Compound	Space group	System	Theory	Remark	Result
α-tungsten carbide	-	J ∥ [0001] on (11-20), single crystal, Fuchs-Sondheimer-type diffuse surfaces with p = 0	r2SCAN + a Boltzmann size-effect model	not checked against measurements; its bulk resistivity comes from a calculation that missed its lab check	square-wire resistivity at 295 K and 5 nm linewidth 53.8 μΩ cm; square-wire resistivity at 295 K and 10 nm linewidth 34.4 μΩ cm; square-wire resistivity at 295 K and 20 nm linewidth 23.8 μΩ cm
splitting of Si(CH$_3$)(OH)$_2$–OSiH$_3$ (a cluster mimicking low-k organosilica) at the Si–O bond by H$_3$PO$_4$ under aqueous conditions	-	3 extra explicit H2O, [etchant] = 1 M, associative pathway	ωB97M-V/C-PCM//B3LYP-D4	this method missed its lab check	largest free energy barrier at 25 °C measured from the reactants or any preceding minimum 86.9 kJ/mol; log10(k$_{Eyring}$/s⁻¹) per bond at 25 °C with 1 mol/L etchant -2.4
cubic Cu (copper)	Fm-3m	migration of a substitutional Cr impurity atom into a neighboring V_Cu, 2.53 Å hop along (0, 0.5, 0.5) in fractional coordinates	r2SCAN + a wind-force scattering model	this method missed its lab check	wind effective valence times resistivity, K, with the current parallel to the atomic jump (negative sign for a wind force along the electron flow) -130 μΩ cm
pseudomorphic Pt/Pd(110)	-	1 ML coverage	r2SCAN+rVV10	the program warned about an electronic state; the slab's magnetism may be an artefact	vacuum level relative to the Fermi level 5.33 eV; minimum first-layer–substrate Pd distance 2.67 Å; atoms-in-molecules (AIM) charge per atom of the first layer -0.14 e; absolute value of the Hirshfeld-projected spin moment per atom, top layer 0.61 Bohr magnetons; d-band center of the top layer relative to the Fermi level -2.14 eV
MoO(OH)* + H* → MoO* + H$_2$O* on the Si-terminated (10-11) surface of hexagonal MoSi$_2$	-	-	rev-vdW-DF2	this method missed its lab check; the barrier may be far too high, as the path may not begin at the reactant's lowest pose; only an estimate, as no saddle converged	activation energy relative to the separately adsorbed reactants 2.23 eV
low quartz (silica)	-	gallium at the silicon position (GaSi)	r²SCAN	-	closest gallium–oxygen distance, charge state 0 1.77 Å; Ga displacement from the ideal lattice site, charge state 0 0.28 Å; closest gallium–oxygen distance, charge state -1 1.81 Å; Ga displacement from the ideal lattice site, charge state -1 0.11 Å
C54 TiGe2	Fddd	with a the shortest axis and c the longest	TASK	not checked against measurements	S$_F$, summed over both spins 21.3 Å⁻²; Fermi velocity averaged over the Fermi surface 7.90 ×10⁵ m/s; electronic density of states at the Fermi energy, N(E$_F$) 0.298 states/(eV atom)
rutile TiO$_2$ supercell (8 formula units) with 2 Ta substituting for Ti and 2 N for O	-	most stable of the configurations tested, unstressed, P1 space group	r2SCAN+rVV10	not checked against measurements	effective coordination number of Ti 5.8; maximum Ti displacement from the ideal position 0.13 Å; maximum N displacement from the ideal position 0.04 Å; maximum O displacement from the ideal position 0.07 Å
hexagonal Ru$_2$Sc	P6$_3$/mmc	-	PBEsol + Boltzmann transport	the same calculation in r2SCAN missed its lab check; the mean free path is too short for Boltzmann transport to be reliable	electron mean free path λ along a at 295 K, from the ρλ product and the phonon-limited resistivity 1.91 nm; EMFP at 295 K, ∥ c (ρλ product / phonon-limited resistivity) 1.62 nm; electron mean free path along [100], weighted by contribution to the current, at 295 K 2.34 nm; current-weighted electron MFP along c at 295 K 1.81 nm
aqueous-phase rupture of the Si–O linkage by the HF$_2$⁻ ion in tin silicate modeled as the cluster Si(OH)$_3$-OSn(OH)$_3$	-	3 extra explicit H2O, [etchant] = 1 M, associative pathway	r2SCAN-D4/SMD//B3LYP-D4	this method missed its lab check; includes the metal's uptake of water; the metal may hold too few waters; forms with a further bridge, which can be much lower, were left out	free energy of the pre-reaction complex with respect to the isolated reactants at 25 °C -64.2 kJ/mol; free energy of the Si–F bond-forming transition state TS1 relative to the isolated reactants at 25 °C -16.6 kJ/mol; Gibbs free energy of the first intermediate (adduct) relative to the separated reactants at 25 °C -31.5 kJ/mol; G$_{rel}$ of intermediate 2 (adduct, 25 °C, reference: reactants at infinite separation) -36.0 kJ/mol; ΔG(TS3, 3 H transfers) vs. separated reactants at 25 °C -24.1 kJ/mol; ΔG(separated reactants → adduct IM3) at 25 °C -50.3 kJ/mol
the Σ3 (55-1)/(117)[1-10] asymmetric tilt grain boundary in CsCl-type RuAl	-	-	GGA-PBEsol	not checked against measurements	work of separation per unit area 3.90 J m-2
monoclinic ZrO2	P21/c	N on O's site next to a vacancy of O, charge -1, on the O site with 4 Zr at 2.15 to 2.27 Å, atom: O with 3 Zr at 2.03 to 2.17 Å and 1 N at 2.58 Å, 2.6 Å from the defect	r2SCAN ΔSCF	such values missed their lab check	O 1s XPS chemical shift vs. the equivalent site in the defect-free crystal -0.38 eV; O 1s core-level shift with respect to the site-averaged pristine bulk value -0.61 eV; initial-state contribution to the O 1s core-level shift relative to the same site in the perfect crystal -0.32 eV; final-state term of the O 1s CLS (referenced to the equivalent site in the defect-free bulk) -0.06 eV
aqueous-phase rupture of the Ge–N linkage in Ge(OH)$_3$-NHGe(OH)$_3$, a molecular model of surface-oxidised germanium nitride, by water alone	-	microsolvated by 3 additional waters, in pure water, associative channel	PBE0-D3(BJ)/SMD//B3LYP-D4	this method missed its lab check	ΔG of the product complex vs. separated reactants (25 °C) -13.5 kJ/mol
reaction Ir(Cp)* → Ir* + (Cp)* on Ir(111)	-	-	rev-vdW-DF2	this method puts whole depositions too far uphill	reaction energy at infinite separation of the adsorbed species 0.58 eV
single gas-phase pair of neutral Ti and Kr atoms	-	lowest state identified, atoms colliding head-on, vs. initial relative kinetic energy	scalar-relativistic ωB97M-V	not checked against measurements	closest-approach distance at 1 eV 2.367 Å; closest-approach distance at 3 eV 2.020 Å; closest-approach distance at 10 eV 1.688 Å; closest-approach distance at 30 eV 1.388 Å; closest-approach distance at 100 eV 1.069 Å; closest-approach distance at 300 eV 0.808 Å
orthorhombic K$_4$P$_3$	Cmcm	r2SCAN-optimized geometry with lattice parameters a < b < c	GGA-PBEsol	without dispersion, so weakly bound layers or chains may lie too far apart	(ρ₀λ)_a, constant mean free path 29.5 ×10⁻¹⁶ Ω m²; b-axis ρ₀λ figure of merit in the constant-mean-free-path approximation 1130 ×10⁻¹⁶ Ω m²; (ρ₀λ)_c, constant mean free path 186 ×10⁻¹⁶ Ω m²; ρλ product (constant mean free path, from the direction-averaged conductivity) 74.7 ×10⁻¹⁶ Ω m²